First-principles data

monoclinic HfO2 [P21/c], interstitial K
functional: r2SCAN
remark: a lower state may be missing
unpaired-spin count for q = +1: 0.0
unpaired-spin count for q = 0: 1

AlHCl₂* on W(110)
functional: RPBE//rev-vdW-DF2
remark: the same calculation in rev-vdW-DF2 missed its lab check
Ead (negative = bound): -2.14 eV
formation energy (reference species: Al(s), HCl(g), H₂(g)): -3.76 eV

single Mo adatom at an Ni-substituted close-packed step of Mo(110), with every second edge atom replaced by Ni
functional: transition-state theory on r2SCAN+rVV10 with PBEsol's prefactor
remark: this method missed its lab check on barriers; the adatom is metastable, as it's lower once it enters or rearranges the surface; the slab's magnetism may be an artefact; the added element's arrangement is assumed; the prefactor is assumed, and may be tenfold off
interlayer mass-transport rate per path, exchange mechanism, downward, at 25 °C: 1e+09 s⁻¹
interlayer mass-transport rate per path, exchange mechanism, downward, at 100 °C: 4.7e+09 s⁻¹
interlayer mass-transport rate per path, exchange mechanism, downward, at 250 °C: 2.7e+10 s⁻¹
interlayer mass-transport rate per path, exchange mechanism, downward, at 400 °C: 7.1e+10 s⁻¹

clean stepped Si(001)-2×1 with rebonded SB steps, reaction SiH2Cl2(g) → SiHCl2* + H* (dissociative adsorption) at the two atoms of the upper terrace's last dimer (bare Si and bare Si), 4.73 nm² slab cell
functional: transition-state theory on rev-vdW-DF2//r2SCAN+rVV10
remark: r2SCAN+rVV10 missed its lab check on barriers; the steps were kept buckled, though a level form with spins is lower in some methods
log10 of the surface reaction rate constant in s⁻¹, starting from the adsorbed state, at 800 °C: 9.9
log10 of the surface reaction rate constant in s⁻¹, starting from the adsorbed state, at 1000 °C: 10.2

a-SiO₂ surface with OH coverage of 4.1 nm⁻², etch step (*O)3SiF + PF3(g) → (*O)2SiF2 + *OPF2 (PF3 breaking the Si-O back bond), at the Si atom initially bonded to one F (1.58 Å) and three O (1.60, 1.61, 1.63 Å), 1.63 Å bond cleaved, 1.45 nm² surface cell
functional: r2SCAN+rVV10
remark: one patch of a glass that a learned potential made; one site of one small amorphous model; the reference surface relaxed to a lower form; the surface is metastable, as it has a lower form; so low a frequency is only rough
lower bound on the magnitude of the TS imaginary frequency: 133 1/cm

reaction Rh(acac)3* → Rh(CH3C(O)CHC(CH2)O)(acac)2* + H* on Rh(111) precovered with 23.5 B per nm², 1.57 nm² cell, acac: acetylacetonate
functional: optB88-vdW//rev-vdW-DF2
remark: this method puts whole depositions too far uphill; the surface itself rearranges; the layer rearranges into a higher form than its reference, and a lower one may exist; the layer has a lower arrangement that the search missed; the search may have missed a lower arrangement of the layer
energy of reaction with all species adsorbed separately: -2.82 eV

clean TiN(100), reaction Ru(tmm)(CO)3 → Ru(tmm)(CO)2* + CO* (Ru(tmm)(CO)3 = tricarbonyl(trimethylenemethane)ruthenium) at a full inhibitor layer of HCOOH (bound by HCOOH → CHO2* + ½ H2; 5.6 per nm²), less one molecule per cell,, 1.78 nm² supercell, gas pressure 10 Pa
functional: transition-state theory on r2SCAN+rVV10
remark: not checked against measurements; from a constrained structure, not a true saddle; its electronic state is in doubt; the top may be a constrained point on the way into the layer; with estimated vibrations
Arrhenius activation energy of the reaction from the adsorbed state at 250 °C: 1.47 eV
log10(A / s⁻¹) for the reaction from the adsorbed state at 250 °C: 13.1
lg(k/s⁻¹) for the reaction starting from the adsorbed state, 250 °C: -1.1
base-10 logarithm of the reverse rate coefficient in s⁻¹ at 250 °C: 7.2
log10 of the site-normalised forward rate (s⁻¹) at 250 °C, reverse step neglected: -6.2

the reaction Ni(cyclo[CCHCHCHCH])* → Ni* + cyclo[CCHCHCHCH]* on Ni/Si-terminated NiSi(111)
functional: rev-vdW-DF2
remark: this method puts whole depositions too far uphill
energy of reaction with all species adsorbed separately: 0.21 eV

zinc blende Si₀.₅Ge₀.₅, complex of interstitial F and a vacant Ge site (Fᵢ–Vac_Ge), ordered-alloy cell, N↑ − N↓ equivalent to 0 μB with defect charge +1 and 1 μB with defect charge 0
functional: DD-r2SCAN
remark: the same atoms are lower as another defect; one charge is never the lowest (negative U); other motions may carry the capture; such barriers missed their lab check, and real ones can be far lower
nonradiative electron capture barrier in the Marcus approximation, charge state +1 before capture: 1.26 eV

indium zinc oxide (amorphous, 1 In per 3 Zn), In atom (neighbours O at 2.15, 2.20, 2.23, 2.31, 2.31 and 2.42 Å; nearest metal Zn at 2.99 Å; 2.22 Å from the defect) at an O vacancy (charge +1; the missing O was bonded to 1 In and 3 Zn; nearest metals Zn at 1.9 Å, Zn at 2.0 Å, Zn at 2.1 Å, In at 2.2 Å and Zn at 3.1 Å)
functional: LAK on r2SCAN geometries
remark: a learned potential made the glass; it may ionize in a larger cell; this form is never the stable one in HSE06
integrated s spin density within the atom's PAW sphere: 0.008 electrons
p contribution to the atom's net spin in its projector augmented-wave (PAW) sphere: 0.010 electrons
d-orbital spin population in the atom's PAW sphere: 0.007 electrons

one Ir atom on free-standing pristine monolayer 1T-PtSe2
functional: r2SCAN+rVV10
remark: not checked against measurements; may not be converged; a lower state that displaces an atom of the sheet isn't counted
barrier to cross the sheet from its most stable binding site: 1.59 eV

AlN, Hf dopant on an Al site (HfAl), +1 charge state, 1 × 10²⁰ defects per cm³, excluding phonon scattering by free carriers
functional: r2SCAN + T-matrix and Boltzmann transport
remark: this method missed its lab check on dopants that give free carriers
mean phonon-defect scattering rate at 2 THz (mass perturbation only): 6.5 ns⁻¹
mean phonon-defect scattering rate at 3 THz (mass perturbation only): 110 ns⁻¹
mean phonon-defect scattering rate at 4 THz (mass perturbation only): 560 ns⁻¹
mean phonon-defect scattering rate at 6 THz (mass perturbation only): 91 ns⁻¹
mean phonon-defect scattering rate at 8 THz (mass perturbation only): 56 ns⁻¹
mean phonon-defect scattering rate at 12 THz (mass perturbation only): 75 ns⁻¹

indium zinc oxide (amorphous, 1 In per 1 Zn), Zn atom (bonded to 4 O; 3.53 Å from the defect) at an O vacancy (charge 0; the missing O was bonded to 2 In and 1 Zn; nearest metals Zn at 1.7 Å, In at 1.7 Å, In at 2.1 Å, In at 3.2 Å and In at 3.4 Å)
functional: r2SCAN
remark: such values missed their lab check; a learned potential made the glass
C_Q(⁶⁷Zn): -28.3 MHz
EFG tensor asymmetry: 0.44

gas-phase reaction MoCl3(NH2)2 → MoCl3(NH2) + NH2
functional: a collision-limit estimate on ωB97M(2)//PBE0-D3(BJ)
remark: not checked against measurements
upper bound on log10(k∞/s⁻¹) at 200 °C: -8.3
upper bound on log10(k∞/s⁻¹) at 300 °C: -3.4
upper bound on log10(k∞/s⁻¹) at 400 °C: -0.1

H-covered GaN(0001), strained by +1.5% in its plane, reaction H* + H* → H2(g) (recombinative desorption) at two neighbouring top atoms (Ga-H and Ga-H), H adatoms at 0.75 per surface atom, 1.08 nm² cell
functional: r2SCAN+rVV10
zero-point energy correction to the activation energy: -0.09 eV
zero-point vibrational energy (ZPVE) correction to the reaction energy for forming the separated products: -0.14 eV

gaseous ZnMe(tBu), name: (tert-butyl)(methyl)zinc
functional: ωB97M-V//ωB97X-D3(BJ)
remark: not checked against measurements; more diffuse functions might bind the anion more; the ion is at best metastable
adiabatic electron affinity EA_ad: -0.41 eV
anion vertical electron detachment energy (VEDE): 0.17 eV

gas-phase reaction AlH2(OH) → AlH + H2O
functional: transition-state theory on ωB97M-V//PBE0-D3(BJ)
remark: not checked against measurements
lg(k∞/s⁻¹) at T = 200 °C: -20.4
lg(k∞/s⁻¹) at T = 300 °C: -14.4
lg(k∞/s⁻¹) at T = 400 °C: -10.2

ReO₂ + H channel of gas-phase ReO₂H dissociation
functional: CCSD(T)//ωB97X-D3(BJ)
remark: not checked against measurements; a ground state's spin is unsure
BDE at 0 K: 3.26 eV

Ti5Si3 [P63/mcm], Ru migration by the vacancy mechanism, on Ti's site, paired with a vacancy of Ti
functional: RPBE on r2SCAN geometries
remark: not checked against measurements
Eb(solute–vacancy), with Eb > 0 for attraction: 0.10 eV

the reaction SiCl4* → SiCl3* + Cl* on Si-terminated tetragonal MoSi2(112)
functional: harmonic transition-state theory on rev-vdW-DF2
remark: this method missed its lab check on barriers
log₁₀ of the forward rate constant kf (s⁻¹) at 200 °C: 4.0
log₁₀ of the forward rate constant kf (s⁻¹) at 300 °C: 5.5
log₁₀ of the forward rate constant kf (s⁻¹) at 400 °C: 6.5
log10 kb (s⁻¹ per site, unit coverages) at 300 °C: -7.3
reactive sticking coefficient at 300 °C (log10): -7.0

gas-phase dissociative electron attachment e⁻ + SiMe3(SMe) → SiMe2(SMe) + CH3⁻
functional: r2SCAN-D4//ωB97X-D3(BJ)
remark: not checked against measurements
thermochemical threshold at 0 K: 3.65 eV

the reaction Ir(C2H4)F5* → IrF5* + C2H4* on Ir(111)
functional: optB88-vdW//rev-vdW-DF2
remark: the same calculation in rev-vdW-DF2 missed its lab check; only an estimate, as no saddle converged
Ea from the adsorbed reactant: 1.95 eV

gas-phase dissociation InMe(CF3)⁺ → InMe⁺ + CF3
functional: ωB97M-V//ωB97X-D3(BJ)
remark: not checked against measurements
dissociation energy (T = 0 K): 1.88 eV

single Ti atom on suspended graphene with a hexavacancy (one C6 ring missing) whose 6 rim atoms are each saturated with one F
functional: RPBE on r2SCAN+rVV10 geometries
remark: the same calculation in r2SCAN+rVV10 missed its lab check; a lower state that displaces an atom of the sheet isn't counted
maximum binding energy over all sites, relative to the free atom (positive = bound): 1.48 eV
most favorable site energy, adatom on the perfect sheet as reference: -0.36 eV

bare Cu(110) surface, reaction BuSH → SH* + C4H9* (BuSH = butanethiol), 1.08 nm² supercell, gas pressure 10 Pa
functional: transition-state theory on rev-vdW-DF2//r2SCAN+rVV10
remark: this method missed its lab check on sticking probabilities; the product can fall back, so it assumes a further step that takes 1 s; with estimated vibrations
log10(r_net / s⁻¹) per site at 150 °C, competing reactions neglected: -0.3
log10(r_net / s⁻¹) per site at 250 °C, competing reactions neglected: -0.3
log10(r_net / s⁻¹) per site at 350 °C, competing reactions neglected: -1.1
log10(r_net / s⁻¹) per site at 450 °C, competing reactions neglected: -2.7

V2N [P-31m], Cu on N's site, the lowest of the inequivalent sites
functional: r2SCAN
QTAIM atomic charge q(Cu): -1.23 e
Cu site moment, m(Cu): 0.0 μ_B
relaxation volume ΔV_rel: 10.7 Å³
nearest Cu–V separation: 2.15 angstrom

reaction of adsorbed Ru(OH) with adsorbed H to give adsorbed Ru and adsorbed H₂O on the (0001) surface of ruthenium
functional: harmonic transition-state theory on optB88-vdW//rev-vdW-DF2
remark: the same calculation in rev-vdW-DF2 missed its lab check on barriers; the saddle is only one stage's, and another may be higher; DFT didn't follow the whole path
log10 k_fwd (s⁻¹ per site, unit coverages) at 200 °C: -3.5
log10 k_fwd (s⁻¹ per site, unit coverages) at 300 °C: -0.6
log10 k_fwd (s⁻¹ per site, unit coverages) at 400 °C: 1.5
log10 kb (s⁻¹ per site, unit coverages) at 300 °C: 7.6

amorphous InGaZnO4, O atom (bonded to 2 In and 1 Ga; 3.20 Å from the defect) at an O vacancy holding one H (charge -1; as H on metal; the missing O was bonded to 2 Ga and 1 Zn; nearest metals Zn at 1.6 Å, Ga at 1.8 Å, Ga at 1.9 Å, Zn at 3.2 Å and In at 3.3 Å)
functional: r2SCAN
remark: such values missed their lab check; a learned potential made the glass; it may ionize in a larger cell; metals trap two of the electrons, and in HSE06 such forms are almost never as stable as charge +1; the sign means little, as η is near 1
C_Q (e²qQ/h) of ¹⁷O: 3.78 MHz
EFG tensor asymmetry: 0.99

bare β-Si3N4(0001), C atom (bonded to 3 H and C; C-C 1.52 Å) of intact adsorbed acetylacetone (enol), coverage 0.67 per nm²
functional: r2SCAN ΔSCF on r2SCAN+rVV10 geometries
remark: not checked against measurements; the surface is metastable, as it has a lower form; at best metastable, as a reacted form is lower
C 1s binding energy shift relative to C bonded to 3 H and C in gas-phase Hacac (1.49 Å from its heavy neighbor): -0.47 eV
initial-state part of the C 1s shift (relative to C bonded to 3 H and C in gaseous Hacac, 1.49 Å from its heavy neighbour): 0.85 eV
final-state (screening) part of the C 1s shift (relative to C bonded to 3 H and C in gaseous Hacac, 1.49 Å from its heavy neighbour): -1.32 eV

loss of I⁻ from FeI₂(CO)₄ on gas-phase electron attachment to leave neutral FeI(CO)₄
functional: ωB97M-V//ωB97X-D3(BJ)
remark: not checked against measurements
thermochemical threshold at 0 K: -1.21 eV

*SiHF → *SiH + *F on NbSi₂(101̄2) (Si-terminated)
functional: r2SCAN+rVV10//rev-vdW-DF2
remark: the same calculation in rev-vdW-DF2 missed its lab check; the surface itself rearranges
Ea from the adsorbed reactant: 0.76 eV

polar Pca2₁ phase of HfO₂ with 3.12 cat.% Sr and compensating vacancies on 1.56% of O sites, (111) epitaxial film, biaxial strain of -1%, alloy modelled by one Hf₃₁SrO₆₃ SQS, spatially uniform switching where the spacer layers turn polar and the polar layers turn into spacers
functional: r2SCAN+rVV10
mean anion displacement relative to the cations: 0.552 angstrom
mean effective charge of an anion over its switching displacement: -1.95 e